Computed values

vacant O site near the interface between SiO₂ and relaxed Si₀.₂₅Ge₀.₇₅(001), d_int = 0.0 Å (in a-SiO₂, from interface #1) by TASK (remark: one site in one model; one charge is only metastable; the same calculation in HSE06 missed its lab check) => E_t − E_v (0/-1), Si₀.₂₅Ge₀.₇₅ 3.52 eV, E_t − E_v (0/-2), Si₀.₂₅Ge₀.₇₅ 2.35 eV, E_t − E_v (-1/-2), Si₀.₂₅Ge₀.₇₅ 1.18 eV